Computed values

## PtPd9Ag2 in No. 123, Cd dopant on an Ag site, 1/4 substitution
HSE results
substitutional energy: -1.38 eV

## D0c Pt3Al, Mn dopant on an Al site, 1/8 substitution
PET-OMat-S (machine-learned potential) results
substitutional energy: 1.62 eV